1. Sn (Cmcm, No. 63), +3% biaxial strain parallel to (001), zero out-of-plane strain: GFN1-xTB (tight binding) ΔE vs. the undeformed cell 23.02 meV/atom, average in-plane normal stress (+ tensile, − compressive) 3.100 GPa